| formula | space group | system | theory | remark | substitution energy [eV] |
|---|---|---|---|---|---|
| SnGeSi$_{10}$ | P3m1, no. 156 | As incorporated on the Si sublattice (site 9 of 10), 1 in every 40 substituted | BEEF-vdW | doubtful: it includes the strain energy of another functional's geometry | 0.62 |
| TaSn$_{4}$S$_{6}$Se$_{4}$ | P3m1, no. 156 | N incorporated on the S sublattice (site 6 of 6), 1 in every 18 substituted | DFT (r2SCAN) | doubtful: it includes the strain energy of another functional's geometry | 2.94 |